r2SCAN + Boltzmann transport gives CsCl-type IrAl(110) carrying a lone O adsorbate in every surface cell (surface area per cell: 101 Å²) (remark: this method missed its lab check on pure metals; a wider cell would probably scatter more) a drift-momentum loss fraction 1 − p on electron scattering (specular = 0) of 0.347, a (ρ_film − ρ_0)·t/2 for a thick film with two identical surfaces, averaged over current directions of 15.08 μΩ cm nm, a (ρ − ρ_bulk)·d per surface of a thick film, current parallel to [001] of 8.17 μΩ cm nm, a (ρ − ρ_bulk)·d per surface of a thick film, current parallel to [11̄0] of 21.78 μΩ cm nm, a diffuse-scattering cross-section of a single defect of 10.0 Å² and a rise in ρd above the clean-surface value, normalised to one defect per nm² of 4.35 μΩ cm nm. r2SCAN + Boltzmann transport predicts that (112̄0) surface of hexagonal close-packed ruthenium with one adsorbed chlorine atom per surface cell (surface area per cell: 80 Å²) (remark: this method missed its lab check) has a drift-momentum loss fraction 1 − p on electron scattering (specular = 0) of 0.733, a (ρ_film − ρ_0)·t/2 for a thick film with two identical surfaces, averaged over current directions of 5.64 μΩ cm nm, a (ρ − ρ_bulk)·d per surface of a thick film, current parallel to [0001] of 3.01 μΩ cm nm, a (ρ − ρ_bulk)·d per surface of a thick film, current parallel to [11̄00] of 8.27 μΩ cm nm, a diffuse-scattering cross-section of a single defect of 8.3 Å² and a rise in ρd above the clean-surface value, normalised to one defect per nm² of 0.64 μΩ cm nm. r2SCAN + Boltzmann transport gives the (111) face of face-centered cubic iridium with 0.5 monolayer of iridium adsorbed at random lattice positions (2 structures sampled and averaged, surface repeat unit of 102 Å²) (remark: this method missed its lab check) a drift-momentum loss fraction 1 − p on electron scattering (specular = 0) of 0.857 and a (ρ_film − ρ_0)·t/2 for a thick film with two identical surfaces of 5.02 μΩ cm nm. r2SCAN + Boltzmann transport gives Al-terminated CsCl-type NiAl(100) roughened by 0.5 monolayer of its own atoms on random lattice sites (2 structures sampled and averaged, surface repeat unit of 131 Å²) (remark: this method missed its lab check on pure metals) a drift-momentum loss fraction 1 − p on electron scattering (specular = 0) of 0.850 and a (ρ_film − ρ_0)·t/2 for a thick film with two identical surfaces of 9.67 μΩ cm nm. PBEsol + Boltzmann transport gives bcc Mo(211) roughened by 0.25 monolayer of its own atoms on random lattice sites (mean of 2 samples, 146 Å² surface cell) (remark: the same calculation in r2SCAN missed its lab check) a drift-momentum loss fraction 1 − p on electron scattering (specular = 0) of 0.755, a (ρ_film − ρ_0)·t/2 for a thick film with two identical surfaces, averaged over current directions of 8.41 μΩ cm nm, a (ρ − ρ_bulk)·d per surface of a thick film, current parallel to [11̄1̄] of 7.49 μΩ cm nm and a (ρ − ρ_bulk)·d per surface of a thick film, current parallel to [011̄] of 9.34 μΩ cm nm. PBEsol + Boltzmann transport predicts that fcc Cu(111) with one substitutional Sn atom per cell in its top layer (surface area per cell: 89 Å²) (remark: the same calculation in r2SCAN missed its lab check) has a drift-momentum loss fraction 1 − p on electron scattering (specular = 0) of 0.448, a (ρ_film − ρ_0)·t/2 for a thick film with two identical surfaces of 5.18 μΩ cm nm, a diffuse-scattering cross-section of a single defect of 21.9 Å² and a rise in ρd above the clean-surface value, normalised to one defect per nm² of 2.53 μΩ cm nm. r2SCAN + Boltzmann transport predicts that Si-terminated fluorite CoSi2(100) with a flat, clean surface (primitive surface cell) (remark: this method missed its lab check on pure metals; the bare face reconstructs in a wider cell) has a drift-momentum loss fraction 1 − p on electron scattering (specular = 0) of 0.060, a (ρ_film − ρ_0)·t/2 for a thick film with two identical surfaces of 0.99 μΩ cm nm, a diffuse scattering fraction 1 - p before relaxation (0 for specular scattering) of 0.065 and a (ρ_film − ρ_0)·t/2 for a thick film with two identical, totally diffuse surfaces of 16.38 μΩ cm nm. PBEsol + Boltzmann transport gives a smooth, adsorbate-free (110)-oriented BCC W surface (surface area per cell: 114 Å²) (remark: the same calculation in r2SCAN missed its lab check) a drift-momentum loss fraction 1 − p on electron scattering (specular = 0) of 0.060, a (ρ_film − ρ_0)·t/2 for a thick film with two identical surfaces, averaged over current directions of 0.80 μΩ cm nm, a (ρ − ρ_bulk)·d per surface of a thick film, current parallel to [001] of 0.61 μΩ cm nm, a (ρ − ρ_bulk)·d per surface of a thick film, current parallel to [11̄0] of 0.99 μΩ cm nm, a diffuse scattering fraction 1 - p before relaxation (0 for specular scattering) of 0.065 and a (ρ_film − ρ_0)·t/2 for a thick film with two identical, totally diffuse surfaces of 13.42 μΩ cm nm.